First-principles data

compound  symmetry  case  theory  remark  computed electronic band gap [eV]  experiment
AgCd5  I4/mcm  -  HSE  -  0.00  -
Pd6Cd  R-3  on the lattice of Pd6In  HSE  -  0.00  -
Zn4N  Pm-3m  -  LDA  -  0.00  -
Te  P3121  -  WC  doubtful: it relaxed to a cell whose proportions differ from the given one's by over 8%  0.00  band gap 0.34 eV (crystalline Te)
La2ScAlO6  P-6m2  -  r²SCAN  -  1.99  -
Cs4IrS4  C2/m  -  revPBE0  not the ground state  1.67  -
Y3Ni3Sn  Cmcm  -  r²SCAN  -  0.00  -
ScOBr  C2/m  -  SCAN+rVV10  -  3.70  -
Sr3Mn2O5  Immm  -  HSE  -  0.00  -
PbCdSSe  P2/m  -  HSE  -  0.00  -
CsCu2P  I41/amd  at 2 GPa  B3PW91  -  1.98  -
SrN6  P21/m  on the lattice of BaN6  SOGGA11-X  -  6.97  -
BaSrHgGe  F-43m  -  HSE  -  0.17  -
Ag4Y3SbO4S4  I4mm  -  HSE  -  2.37  -
Na5AuAs2  R-3m  -  B1WC  -  1.09  -
PtS2  R-3m  at 4 GPa  evGW0@PBEsol  -  1.71  PtS2 (P-3m1) at ambient pressure: band gap 0.95 eV
Sr4Ca2SnGeTe8  C2/m  -  GLLB-SC  -  2.73  -
Ti2V4MoWGe4  Cm  -  AM05  -  0.00  -
TaV7  I4/mmm  at 8 GPa  HSE  -  0.00  -
La4PtNi2Pd  Pmm2  -  HSE  -  0.00  -
Fe2CoPdNi4  P4/mmm  -  HSE03  -  0.00  -
Pu3Sn  P4mm  -  rev-vdW-DF2  -  0.00  -
CoSn4  Ccce  -  HISS  -  0.00  -
MnCo2InN  P4/mmm  +1.6% uniaxial strain along [001], other dimensions held  PBEsol+DMFT  -  0.00  -
LaTi2B2  I4/mmm  -  TM  -  0.00  -
Fe3CoMn2  C2/m  +1.6% biaxial strain in the (001) plane  HSEsol  -  0.00  -
BaMnAl6  P4/mmm  -  HSE  doubtful: it relaxed to a cell whose proportions differ from the given one's by over 8%  0.00  -
ZrGe5N8  I-4  -  OFR2  -  1.35  -
Eu2MgH6  P-3m1  -  HSEsol  -  1.31  -
C10H10F6ClN2P  C2/m  +3% shear strain between [100] and [010]  HSE06+D3  doubtful: the differences between the cells may be largely numerical noise or rounding  5.45  -
CsNaBr2  P4/nmm  on the lattice of CsAgBr2  HSE12s  -  5.31  -
Mg2Hg4SSe5  P3m1  -3% biaxial strain in the (0001) plane, other dimensions held  r²SCAN  doubtful: the gap is so narrow that the bands may be crossed or inverted  0.03  -